First-principles data

Crystal & Space group & System & Method & Result \\
\hline
tetragonal NaAlI4 (sodium aluminum iodide) & I-4 & (100) slab, slab thickness = 7.1 Å & hybrid DFT (HSE06) & ⟨dNN⟩ 2.632 angstrom; geometric slab thickness excluding atomic radii 6.455 angstrom; shortest nearest-neighbor distance 2.533 angstrom \\
rhombohedral AsBr6KLi2(11-20) surface & R-3 & slab thickness = 6.7 Å & DFT-PBEsol & ⟨dNN⟩ 2.564 angstrom; geometric slab thickness excluding atomic radii 4.844 angstrom; shortest nearest-neighbor distance 2.413 angstrom \\
MoFe4 & I4/m & (110) surface, 18.0 Å film & DFT-PBEsol & ⟨dNN⟩ 2.445 angstrom; geometric slab thickness excluding atomic radii 17.03 angstrom; shortest nearest-neighbor distance 2.398 angstrom \\
orthorhombic La2Pd2Pt(001) surface & Immm & slab thickness = 8.0 Å & DFT (r2SCAN) & ⟨dNN⟩ 2.865 angstrom; geometric slab thickness excluding atomic radii 7.127 angstrom; shortest nearest-neighbor distance 2.820 angstrom \\
Rh2Ti & - & (010)-cut slab, thickness of about 8 Å, with substitution of the outermost Rh by Co & DFT-PBEsol & ⟨dNN⟩ 2.368 angstrom; separation of the outermost nuclei along the surface normal 6.102 angstrom; shortest interatomic distance between a substituted site and the remainder of the film 2.262 angstrom \\
CuGe3As4 & Pmn21 & (110) surface, 10.4 Å film & DFT (r2SCAN) & ⟨dNN⟩ 2.403 angstrom; geometric slab thickness excluding atomic radii 10.04 angstrom; shortest nearest-neighbor distance 2.329 angstrom \\
tetragonal OsSi3Th(100) surface & I4mm & slab thickness = 10.5 Å & DFT (r2SCAN) & ⟨dNN⟩ 2.501 angstrom; geometric slab thickness excluding atomic radii 8.630 angstrom; shortest nearest-neighbor distance 2.296 angstrom \\
hexagonal Al3CuGe2Mg3(10-10) surface & P-62m & slab thickness = 11.6 Å & DFT (r2SCAN) & ⟨dNN⟩ 2.606 angstrom; geometric slab thickness excluding atomic radii 10.12 angstrom; shortest nearest-neighbor distance 2.550 angstrom \\
CdHg4SeTe4 & Imm2 & (010) surface, 6.8 Å film & DFT (r2SCAN) & ⟨dNN⟩ 2.752 angstrom; geometric slab thickness excluding atomic radii 5.136 angstrom; shortest nearest-neighbor distance 2.634 angstrom \\
trigonal Al6Cu3Rh(11-20) surface & P3m1 & slab thickness = 6.2 Å & DFT (r2SCAN) & ⟨dNN⟩ 2.458 angstrom; geometric slab thickness excluding atomic radii 4.295 angstrom; shortest nearest-neighbor distance 2.394 angstrom \\
La3P2S & P-3m1 & (11-20) surface, 10.5 Å film & DFT (r2SCAN) & ⟨dNN⟩ 2.896 angstrom; geometric slab thickness excluding atomic radii 8.432 angstrom; shortest nearest-neighbor distance 2.830 angstrom \\
orthorhombic MoV5(100) surface & Cmmm & slab thickness = 8.5 Å & DFT (r2SCAN) & ⟨dNN⟩ 2.504 angstrom; geometric slab thickness excluding atomic radii 6.251 angstrom; shortest nearest-neighbor distance 2.478 angstrom \\
Mg2InBi & Pmmn & (001) surface, 10.5 Å film & DFT-PBEsol & ⟨dNN⟩ 3.089 angstrom; geometric slab thickness excluding atomic radii 7.960 angstrom; shortest nearest-neighbor distance 3.050 angstrom \\
monoclinic ZnWO4 (zinc tungsten oxide) & P2_1/c & (001) slab, slab thickness = 10.3 Å & DFT (r2SCAN) & ⟨dNN⟩ 1.840 angstrom; geometric slab thickness excluding atomic radii 9.723 angstrom; shortest nearest-neighbor distance 1.757 angstrom \\
monoclinic Br6K2V(001) surface & C2/m & slab thickness = 5.9 Å & hybrid DFT (HSE06) & ⟨dNN⟩ 2.666 angstrom; geometric slab thickness excluding atomic radii 3.123 angstrom; shortest nearest-neighbor distance 2.437 angstrom \\
tetragonal AgRh2Si(110) surface & P4/mmm & slab thickness = 8.1 Å & DFT (r2SCAN) & ⟨dNN⟩ 2.521 angstrom; geometric slab thickness excluding atomic radii 6.141 angstrom; shortest nearest-neighbor distance 2.390 angstrom \\
Ir2RhAl8 & - & (001) film, about 11 Å thick (on the ordered crystal's own axes), with Ti for the outermost Al & DFT-PBEsol & ⟨dNN⟩ 2.525 angstrom; separation of the outermost nuclei along the surface normal 9.847 angstrom; shortest interatomic distance between a substituted site and the remainder of the film 2.540 angstrom \\
La2InGa & Fm-3m & (110) surface, 8.1 Å film & DFT (r2SCAN) & ⟨dNN⟩ 3.277 angstrom; geometric slab thickness excluding atomic radii 6.109 angstrom; shortest nearest-neighbor distance 3.224 angstrom \\
Mg2Pd3Sb & - & (11-20)-cut slab, ≈9-Å-thick layer with the outermost Mg substituted by Cd, indices in the ordered crystal's lattice basis & DFT-PBEsol & ⟨dNN⟩ 2.687 angstrom; separation of the outermost nuclei along the surface normal 7.058 angstrom; shortest interatomic distance between a substituted site and the remainder of the film 2.750 angstrom \\
Ge2Mn3SiZr3 & - & (10-10)-cut slab, ≈11-Å-thick layer with the outermost Ge substituted by Pb, indices in the ordered crystal's lattice basis & DFT-PBEsol & ⟨dNN⟩ 2.553 angstrom; separation of the outermost nuclei along the surface normal 10.78 angstrom; shortest interatomic distance between a substituted site and the remainder of the film 2.820 angstrom \\
orthorhombic CuNiSc(100) surface & Cmcm & slab thickness = 5.9 Å & DFT (r2SCAN) & ⟨dNN⟩ 2.478 angstrom; geometric slab thickness excluding atomic radii 3.946 angstrom; shortest nearest-neighbor distance 2.428 angstrom \\
monoclinic ordered Cd0.2Hg0.4Zn0.4Te(100) surface & C2 & slab thickness = 15.0 Å & hybrid DFT (HSE06) & ⟨dNN⟩ 2.651 angstrom; geometric slab thickness excluding atomic radii 15.09 angstrom; shortest nearest-neighbor distance 2.459 angstrom \\
tetragonal ThZn4(100) surface & I4/mmm & slab thickness = 4.2 Å & DFT (r2SCAN) & ⟨dNN⟩ 2.668 angstrom; geometric slab thickness excluding atomic radii 2.516 angstrom; shortest nearest-neighbor distance 2.561 angstrom \\
HfZrCN & I-4m2 & (100) surface, 6.9 Å film & DFT (r2SCAN) & ⟨dNN⟩ 2.242 angstrom; geometric slab thickness excluding atomic radii 4.755 angstrom; shortest nearest-neighbor distance 2.171 angstrom \\
tetragonal CeSi2 (cerium disilicide) & I4_1/amd & (110) slab, slab thickness = 5.7 Å & DFT (r2SCAN) & ⟨dNN⟩ 2.563 angstrom; geometric slab thickness excluding atomic radii 4.233 angstrom; shortest nearest-neighbor distance 2.304 angstrom \\
tetragonal BiHfMg(100) surface & P4/nmm & slab thickness = 6.5 Å & DFT (r2SCAN) & ⟨dNN⟩ 2.994 angstrom; geometric slab thickness excluding atomic radii 4.759 angstrom; shortest nearest-neighbor distance 2.937 angstrom \\
monoclinic Nb2Ta2Ti(100) surface & C2/m & slab thickness = 13.4 Å & DFT (r2SCAN) & ⟨dNN⟩ 2.740 angstrom; geometric slab thickness excluding atomic radii 11.74 angstrom; shortest nearest-neighbor distance 2.695 angstrom \\
monoclinic IS2SbSr(110) surface & P2_1/m & slab thickness = 4.2 Å & hybrid DFT (HSE06) & ⟨dNN⟩ 2.695 angstrom; geometric slab thickness excluding atomic radii 2.821 angstrom; shortest nearest-neighbor distance 2.378 angstrom \\
tetragonal Rb2CrCl4 (dirubidium chromium tetrachloride) & I4/mmm & (100) slab, slab thickness = 5.0 Å & DFT (r2SCAN) & ⟨dNN⟩ 2.681 angstrom; geometric slab thickness excluding atomic radii 3.595 angstrom; shortest nearest-neighbor distance 2.379 angstrom \\
Zr4MnRh3 & P4/mmm & (110) surface, 9.1 Å film & DFT (r2SCAN) & ⟨dNN⟩ 2.661 angstrom; geometric slab thickness excluding atomic radii 7.143 angstrom; shortest nearest-neighbor distance 2.506 angstrom \\
orthorhombic Ca2GaSi(010) surface & Amm2 & slab thickness = 13.2 Å & DFT (r2SCAN) & ⟨dNN⟩ 2.785 angstrom; geometric slab thickness excluding atomic radii 11.12 angstrom; shortest nearest-neighbor distance 2.428 angstrom \\
KMnSbI6 & P312 & (11-20) surface, 3.8 Å film & hybrid DFT (HSE06) & ⟨dNN⟩ 2.798 angstrom; geometric slab thickness excluding atomic radii 3.818 angstrom; shortest nearest-neighbor distance 2.654 angstrom \\